Simulation summary

Task: estimate the r2SCAN+rVV10 result for TiCoBi (F-43m, No. 216).
Answer: E_form -0.29 eV per atom

Q: What does r2SCAN+U+rVV10 give for CuNiBr4 (Pc, No. 7)?
A: The maximum on-site magnetic moment is 1.62 μ_B, the μ_0M is 0.00 T and the E(lowest non-FM order) − E(FM) is -3.5 meV per magnetic atom.

Task: estimate the a study of an altermagnet's splitting in HSE06 (with r2SCAN+U's k-mesh correction) result for SmMoO3 (Pnma, No. 62) (remark: from a coarse k-mesh).
Answer: HSE06-calculated average altermagnetic (AM) splitting of opposite-spin bands 0.018 eV

Q: What does r²SCAN give for ThCo2Si2 (I4/mmm)?
A: The maximum on-site magnetic moment is 0.84 μ_B, the μ_0M is 0.22 T, the absolute spin polarisation at the Fermi level is 10 % and the E(lowest non-FM order) − E(FM) is 10 meV per magnetic atom.

Task: estimate the r2SCAN+rVV10 result for K2Ba3Se3S3 (Pmm2, No. 25).
Answer: total magnetic moment per atom 0.00 Bohr magnetons per atom

Task: estimate the HSE06 result for RbCu4Cl5 (I-4, No. 82).
Answer: total magnetic moment per atom 0.00 Bohr magnetons per atom

Q: What does r2SCAN+U give for CoFe2F6 (P4_2/mnm, No. 136)?
A: The ρ_calc is 4.35 g/cm^3 and the energy relative to competing phases is 2 meV/atom.

Task: estimate the r²SCAN result for CaLaNiSi2 (C2/m, No. 12).
Answer: V/N 20.9 A^3/atom

Q: What does r²SCAN give for TlCuFeS2 (Cc, No. 9)?
A: The maximum altermagnetic spin splitting is 0.40 eV, the average altermagnetic spin splitting is 0.088 eV and the E(lowest non-altermagnetic order) − E(lowest altermagnetic order) is 27.2 meV per magnetic atom.

Task: estimate the r²SCAN result for TlU2O6 (Fm-3m, No. 225) (remark: the magnetic order is undecided).
Answer: total magnetic moment per atom 0.11 Bohr magnetons per atom

Task: estimate the r²SCAN result for K2Li3AsTe (R-3m).
Answer: total magnetic moment per atom 0.00 Bohr magnetons per atom

Task: estimate the r2SCAN+U result for YbHfO3 (Pnma) (no spin).
Answer: E_form -3.70 eV per atom